Computed values

We ran optB88-vdW on a sheet of GaCCl (space group P-3m1) (1 layer) and found that its density of states N(E) averaged over approximately EF ± 0.2 eV is 0.122 states/eV per atom.

We ran LDA on a 2D sheet of hafnium tantalum selenide HfTaSe4 (space group #10) (1-layer-thick film) (remark: doubtful: the k-mesh, or the interpolation on it, may be too coarse) and found that its density of states N(E) averaged over approximately EF ± 0.2 eV is 0.386 states/eV per atom.

We ran PBEsol on the epsilon-Ag3Sn(100) surface (9.6 Å thick) and found that its density of states N(E) averaged over approximately EF ± 0.2 eV is 0.270 states/eV per atom.

We ran PBEsol on the Si3C(11-20) surface (space group #160) (6.8 Å thick) and found that its density of states N(E) averaged over approximately EF ± 0.2 eV is 0.276 states/eV per atom.

We ran PBEsol on a (11-20)-oriented surface of titanium molybdenum nitride TiMoN2 (space group #187) (5.7 Å thick) and found that its density of states N(E) averaged over approximately EF ± 0.2 eV is 0.722 states/eV per atom.

We ran r2SCAN on a film, in (010) orientation, of tantalum pentoxide (Ta2O5) (approximately 13 Å thick, with Se on the outermost O sites) and found that its density of states N(E) averaged over approximately EF ± 0.2 eV is 0.388 states/eV per atom.

When the zirconium titanium nitride ZrTiN2 (space group #166) is calculated with vdW-DF-cx, the density of states N(E) averaged over approximately EF ± 0.2 eV is 0.405 states/eV per atom and the Fermi-surface average of vF is 6.582 10⁵ m/s.

We ran revPBE on the (001) surface of C49 TiSi2 (space group Cmcm) (8.8 Å film) and found that its density of states N(E) averaged over approximately EF ± 0.2 eV is 0.334 states/eV per atom.

When Ni4As3Bi (space group #44) is calculated with LDA, the density of states N(E) averaged over approximately EF ± 0.2 eV is 0.432 states/eV per atom.

We ran PBEsol on the intermetallic PdNiSn2(100) surface (space group #31) (7.7 Å thick) and found that its density of states N(E) averaged over approximately EF ± 0.2 eV is 0.496 states/eV per atom.

When SnGe (space group P63mc) is calculated with LDA (remark: doubtful), the density of states N(E) averaged over approximately EF ± 0.2 eV is 0.041 states/eV per atom.

We ran PBE on the (001) surface of Ag2Ni3Sn2 (space group C2/m) (15.2 Å film) and found that its density of states N(E) averaged over approximately EF ± 0.2 eV is 0.684 states/eV per atom.

We ran PBEsol on the intermetallic ZrNb3(010) surface (space group #65) (9.6 Å thick) (remark: doubtful) and found that its density of states N(E) averaged over approximately EF ± 0.2 eV is 1.444 states/eV per atom.

When the intermetallic Ca3Au(010) surface (space group #62) (14.6 Å thick) is calculated with r2SCAN, the density of states N(E) averaged over approximately EF ± 0.2 eV is 0.822 states/eV per atom.

When the rock salt zirconium nitride(001) surface (space group #225) (9.2 Å thick) is calculated with revPBE, the density of states N(E) averaged over approximately EF ± 0.2 eV is 0.434 states/eV per atom.

When the intermetallic LiZn3(0001) surface (space group #194) (4.3 Å thick) is calculated with PBEsol, the density of states N(E) averaged over approximately EF ± 0.2 eV is 0.389 states/eV per atom.

When the intermetallic Cu5Zn2(11-20) surface (space group #166) (3.9 Å thick) is calculated with r2SCAN, the density of states N(E) averaged over approximately EF ± 0.2 eV is 0.352 states/eV per atom.

We ran PBE on the tantalum titanium silicide TaTiSi4 (space group #22) and found that its density of states N(E) averaged over approximately EF ± 0.2 eV is 0.255 states/eV per atom.

When intermetallic Li3Ga2 (space group #166) is calculated with LDA, the density of states N(E) averaged over approximately EF ± 0.2 eV is 0.184 states/eV per atom.

We ran PBE on a (010)-oriented surface of titanium monosilicide (TiSi) (space group #65) (18.8 Å thick) and found that its density of states N(E) averaged over approximately EF ± 0.2 eV is 0.671 states/eV per atom.

We ran r2SCAN on the intermetallic HfZr(11-20) surface (space group #187) (4.8 Å thick) and found that its density of states N(E) averaged over approximately EF ± 0.2 eV is 1.002 states/eV per atom.

We ran PBEsol on a (110)-oriented surface of iron nickel phosphide FeNiP4 (space group #10) (7.5 Å thick) (remark: doubtful) and found that its density of states N(E) averaged over approximately EF ± 0.2 eV is 0.399 states/eV per atom.

We ran PBE on a (100)-oriented surface of zirconium titanium nitride ZrTiN (space group #31) (6.4 Å thick) and found that its density of states N(E) averaged over approximately EF ± 0.2 eV is 1.031 states/eV per atom.

When the intermetallic TiW(100) surface (space group #65) (6.3 Å thick) is calculated with PBE, the density of states N(E) averaged over approximately EF ± 0.2 eV is 1.681 states/eV per atom.

When a (0001) film of TaSi2 (about 9 Å thick) is calculated with revPBE, the density of states N(E) averaged over approximately EF ± 0.2 eV is 0.770 states/eV per atom.

We ran PW91 on the magnesium copper oxide MgCuO2 (space group #141) and found that its density of states N(E) averaged over approximately EF ± 0.2 eV is 0.398 states/eV per atom.

We ran rev-vdW-DF2 on a (10-10)-oriented surface of hafnium nitride (HfN) (space group #194) (10.8 Å thick) and found that its density of states N(E) averaged over approximately EF ± 0.2 eV is 0.382 states/eV per atom.

We ran PBEsol on the (010) surface of TiMo (space group Cmmm) (4.6 Å film) and found that its density of states N(E) averaged over approximately EF ± 0.2 eV is 1.097 states/eV per atom.

We ran LDA on a (111)-oriented surface of copper (Cu) (space group #225) (10.3 Å thick) and found that its density of states N(E) averaged over approximately EF ± 0.2 eV is 0.315 states/eV per atom.

When the intermetallic Ca2Au2Pb(100) surface (space group #127) (11.9 Å thick) is calculated with revPBE (remark: doubtful), the density of states N(E) averaged over approximately EF ± 0.2 eV is 0.489 states/eV per atom.

When the (001) surface of WMo (space group P21/m) (15.6 Å film) is calculated with AM05, the density of states N(E) averaged over approximately EF ± 0.2 eV is 0.633 states/eV per atom.

We ran PBE on the intermetallic YTaGa6(100) surface (space group #107) (10.0 Å thick) and found that its density of states N(E) averaged over approximately EF ± 0.2 eV is 0.448 states/eV per atom.